Simulation summary

Crystal  Symmetry  System  Method  Remark  Result
AlP  No. 216  [100] tensile deformation with full transverse and shear relaxation  DFT (r2SCAN)  past the first instability in r2SCAN  elastic strain energy per atom under a tensile strain of 32.5% 697.8 meV atom⁻¹; elastic strain energy per atom under a tensile strain of 35% 796.5 meV atom⁻¹; elastic strain energy per atom under a tensile strain of 37.5% 895.1 meV atom⁻¹; elastic strain energy per atom under a tensile strain of 40% 990.8 meV atom⁻¹
GaAlAs₂ (P-4m2) with a substitutional Si concentration of 6.8×10²⁰/cm³ (3.12% of As lattice sites)  -  neutral dopants arranged periodically in an ordered alloy, fixed undoped r2SCAN cell, without spin-orbit interaction  HSE06 on r2SCAN geometries  not checked against measurements  VBM position above EF in the charged, jellium-compensated undoped cell with the same hole count 0.200 eV